Simulation summary

formula  space group  method  result
Sr2TiWO6  P-1  r2SCAN+U  ΔE_hull 45 meV per atom; volumetric mass density 6.73 g/cc
trigonal BaGa2Ge2 (barium gallium germanide)  #164  r²SCAN  average QTAIM charge of Ba 1.23 e; average QTAIM charge of Ga 0.28 e; average QTAIM charge of Ge -0.89 e
rhombohedral B1 Te1  #166  HSE06  calculated E_g 2.10 eV
monoclinic F5 Ge1 Se2  #12  r2SCAN+rVV10  second-order elastic constant C11 29.0 GPa; second-order elastic constant C12 11.4 GPa; second-order elastic constant C13 19.0 GPa; second-order elastic constant C22 211 GPa; second-order elastic constant C23 18.9 GPa; second-order elastic constant C33 50.5 GPa
orthorhombic LaCr2CmO6  #26  r2SCAN+U  density of states effective mass for electrons 3.9 m₀; effective density of states at the conduction band edge at room temperature 1.9e+20 cm⁻³; spacing of the two lowest conduction bands in the spin channel of the CBM 0.00 eV; m_h 5.1 m₀; hole density-of-states effective mass 7.0 m₀; effective density of states in the valence band at room temperature 4.7e+20 cm⁻³
orthorhombic Br5 Cl1 Sn3  #65  r2SCAN+rVV10  average QTAIM charge of Sn 1.24 e; average QTAIM charge of Br -0.61 e; average QTAIM charge of Cl -0.69 e
Ta2NiAs  P21/m  r²SCAN  V/N 15.2 Å3/atom
hexagonal Nb3CoAl3Si2 (niobium cobalt aluminum silicide)  #189  r²SCAN  DOS(E_F) 0.38 per eV per atom